Simulation summary

Pt3IrGe4 (C2/m) was studied in HSE06, where its volume per atom equals 16.4 Å^3/atom.
Within SevenNet-l3i5 (machine-learned potential), LaCoSb (I4₁md, tetragonal) (remark: doubtful: it relaxed to a cell whose proportions differ from the given one's by over 8%) is found to have a volume per atom of 23.7 Å^3/atom.
Within rSCAN, Y₂MnS₄ (Fd3̄m, cubic) (+3% uniaxial strain along [001], other dimensions held) is found to have a hole eff. mass (directional harmonic avg.) of 0.528 m_0 and a largest on-site spin moment of 4.400 μ_B.
C8H6N2O2Te4 (P-1) (+1.5% biaxial strain in the (010) plane) was studied in r2SCAN+D3(BJ), where its density of electronic states g(E) within roughly 0.4 eV on either side of the Fermi level equals 0.088 states/eV per atom, its strain energy equals 0.536 meV atom⁻¹ and its mean biaxial stress (tension positive) equals 0.338 GPa.